bilayer of MoSSe (S-Mo-Se from the bottom) with its upper layer shifted 7/12 of the cell's long diagonal from AbA AbA stacking, sites lettered from the bottom, anions in capitals, AbA BcB is at 1/3; r2SCAN+rVV10 (remark: not checked against measurements); total energy minus that of the AbA BcB stacking sequence: 13.12 meV per unit cell; interlayer gap Δz between the interfacial atomic planes: 3.255 Å; potential step (top vacuum minus bottom vacuum): 1426.7 mV
a bilayer of MoSSe (S-Mo-Se from the bottom) on WSe2 in AbA AbA stacking, sites lettered from the bottom, anions in capitals, strained to a common lattice; optB86b-vdW (remark: not checked against measurements; sensitive to the choice of valence shells); total energy minus that of the AbA BcB stacking sequence: 78.48 meV per unit cell; interlayer gap Δz between the interfacial atomic planes: 3.702 Å
a bilayer of MoSSe (Se-Mo-S from the bottom) on MoSe2 in AbA CaC stacking, sites lettered from the bottom, anions in capitals, strained to a common lattice; r2SCAN+rVV10 (remark: not checked against measurements); total energy minus that of the AbA BcB stacking sequence: -0.51 meV per unit cell; interlayer gap Δz between the interfacial atomic planes: 3.282 Å; potential step (top vacuum minus bottom vacuum): -688.2 mV; ω$_{shear}$ (rigid layers): 17.0 cm-1; rigid-layer breathing mode frequency: 29.8 cm-1; net electron gain of the top layer from the bottom layer: -1.28 ×10¹² cm⁻²
AA-stacked bilayer MoS$_{2}$ (parallel, AbA AbA), ε$_{xx}$ = ε$_{yy}$ = -1%, atomic planes listed from the bottom, A/B/C for anions and a/b/c for cations; LDA (remark: not checked against measurements); total energy minus that of the AbA BcB stacking sequence: 66.44 meV per unit cell; interlayer gap Δz between the interfacial atomic planes: 3.663 Å
R-stacked bilayer MoSe$_{2}$ halfway between the AbA BcB and AbA CaC stackings, site order: bottom to top, uppercase = anion; RPA@PBEsol on r2SCAN+rVV10 geometries (remark: not checked against measurements; sensitive to the layer spacing, which this method didn't relax); total energy minus that of the AbA BcB stacking sequence: 14.74 meV per unit cell
bilayer of WSSe (S-W-Se from the bottom) on MoSSe (Se-Mo-S from the bottom) in AbA CaC stacking, stacking order: bottom → top, anions: uppercase, in-plane lattices: strained to match; optB86b-vdW (remark: not checked against measurements; sensitive to the choice of valence shells); total energy minus that of the AbA BcB stacking sequence: -1.18 meV per unit cell; interlayer gap Δz between the interfacial atomic planes: 3.009 Å
R-stacked bilayer WSe$_{2}$ halfway between the AbA BcB and AbA CaC stackings, site order: bottom to top, uppercase = anion; rev-vdW-DF2 in Quantum ESPRESSO on VASP's geometries (remark: not checked against measurements; sensitive to the choice of valence shells); total energy minus that of the AbA BcB stacking sequence: 13.86 meV per unit cell
parallel bilayer of H-WTe2 on H-MoTe2 with its upper layer shifted 1/6 of the cell's long diagonal from AbA AbA stacking, sites lettered from the bottom, anions in capitals, strained to a common lattice, AbA BcB is at 1/3; r2SCAN+rVV10 (remark: not checked against measurements); total energy minus that of the AbA BcB stacking sequence: 51.27 meV per unit cell; interlayer gap Δz between the interfacial atomic planes: 3.986 Å; potential step (top vacuum minus bottom vacuum): 16.3 mV
parallel bilayer of WS2 with its upper layer shifted 1/6 of the cell's long diagonal from AbA AbA stacking, at +2% biaxial strain, sites lettered from the bottom, anions in capitals, AbA BcB is at 1/3; r2SCAN+rVV10 (remark: not checked against measurements); total energy minus that of the AbA BcB stacking sequence: 44.59 meV per unit cell; interlayer gap Δz between the interfacial atomic planes: 3.465 Å; potential step (top vacuum minus bottom vacuum): -9.4 mV
bilayer of H-MoSTe (Te-Mo-S from the bottom) on WSe2 midway between AbA BcB and AbA CaC stacking, stacking order: bottom → top, anions: uppercase, in-plane lattices: strained to match; RPA@PBEsol on r2SCAN+rVV10 geometries (remark: not checked against measurements; sensitive to the layer spacing, which this method didn't relax); total energy minus that of the AbA BcB stacking sequence: 9.85 meV per unit cell
parallel bilayer of H-MoTe2 in AbA AbA stacking, ε$_{xx}$ = ε$_{yy}$ = -4%, atomic planes listed from the bottom, A/B/C for anions and a/b/c for cations; rev-vdW-DF2 (remark: not checked against measurements; sensitive to the choice of valence shells); total energy minus that of the AbA BcB stacking sequence: 77.16 meV per unit cell; interlayer gap Δz between the interfacial atomic planes: 4.169 Å
R-stacked MoSe$_{2}$(top)/WSe$_{2}$(bottom) bilayer in the AbA CaC registry, stacking order: bottom → top, anions: uppercase, in-plane lattices: strained to match; r2SCAN+rVV10 (remark: not checked against measurements); total energy minus that of the AbA BcB stacking sequence: 1.05 meV per unit cell; interlayer gap Δz between the interfacial atomic planes: 3.271 Å; potential step (top vacuum minus bottom vacuum): 12.6 mV; ω$_{shear}$ (rigid layers): 15.0 cm-1; rigid-layer breathing mode frequency: 26.7 cm-1; net electron gain of the top layer from the bottom layer: -0.38 ×10¹² cm⁻²
bilayer of WSSe (Se-W-S from the bottom) on WSe2 in AbA AbA stacking, stacking order: bottom → top, anions: uppercase, in-plane lattices: strained to match; HSE06-D3(BJ) on r2SCAN+rVV10 geometries (remark: not checked against measurements; sensitive to the layer spacing, which this method didn't relax); total energy minus that of the AbA BcB stacking sequence: 131.82 meV per unit cell
bilayer of H-WSTe (S-W-Te from the bottom) on WSe2 with its upper layer shifted 5/12 of the cell's long diagonal from AbA AbA stacking, sites lettered from the bottom, anions in capitals, strained to a common lattice, AbA BcB is at 1/3; r2SCAN+rVV10 (remark: not checked against measurements); total energy minus that of the AbA BcB stacking sequence: 10.26 meV per unit cell; interlayer gap Δz between the interfacial atomic planes: 3.202 Å; potential step (top vacuum minus bottom vacuum): 1366.4 mV